Calculated properties

We ran r²SCAN on an O vacancy near the interface of SiO2 on Si3N4 (0.2 Å into the amorphous SiO2 from interface 2, at a site bonded to 2 Si, Fermi level at the VBM of amorphous Si3N4, against O2 molecules) (remark: one site in one model; the defect moves or rebonds away from this site; not checked against measurements) and found that its defect formation energy in charge state +2 is 5.46 eV and its defect formation energy in charge state +1 is 5.25 eV. When the gas-phase reaction RuOF3 → RuF3 + O is calculated with rev-vdW-DF2//PBE0-D3(BJ) (remark: not checked against measurements), the molar reaction enthalpy at 298 K is 503.2 kJ mol⁻¹. We ran HSE06 on a Si dangling bond (backed by one Ge, one O and one Si) with added OH near the interface of HfO2/SiO2 on Si0.75Ge0.25(001) strained to Si (0.6 Å into the Si0.75Ge0.25 from interface 1, the upper (001) face of Si0.75Ge0.25 against SiO2) (remark: one site in one model; the site was built around H, so may be tight; a lower structure may be missing; not checked against measurements) and found that its passivation reaction energy (negative if exothermic) exchanging atoms with O2 molecules and H2 molecules (Fermi level at mid-gap of Si0.75Ge0.25) is -4.42 eV and its passivation reaction energy (negative if exothermic) from H2O, releasing 1/2 H2 (Fermi level at mid-gap of Si0.75Ge0.25) is -1.80 eV. When fcc Rh(111) with 8.0 nm⁻² of C, randomly deposited and then annealed (mean of 2 samples, 100 Å² surface cell) is calculated with r²SCAN, the average interfacial Rh-C bond length (added atoms to substrate) is 1.95 Å.